Computed values

Crystal & Space group & Case & Functional & Result \\
\hline
α-Al$_2$O$_3$ & - & ($\mathrm{Zn_{Al}}$–$\mathrm{H_{i}}$) defect complex, charge +2, spin 1, about C1 symmetry, nucleus: Al with 6 O at 1.82 to 2.00 Å, 3.25 Å from the atom with the most spin & hybrid DFT (HSE06) & e²qQ/h of ²⁷Al -2.55 MHz; EFG asymmetry parameter η 0.35; atomic spin population (Voronoi partitioning) -0.009 electrons; local s-channel spin population (PAW-sphere projection) -0.003 electrons; p contribution to the site's PAW-sphere spin magnetisation -0.005 electrons; d-orbital spin population in the atom's PAW sphere -0.002 electrons \\
wurtzite AlN & P63mc & Ti on Al's site next to Y on Al's site, charge -1, spin 1, about Cs symmetry, nucleus: Al with 4 N at 1.85 to 1.92 Å, 2.87 Å from the atom with the most spin, mean of 2 alike & r2SCAN on HSE06 geometries & e²qQ/h of ²⁷Al 1.70 MHz; atomic spin population (Voronoi partitioning) 0.021 electrons \\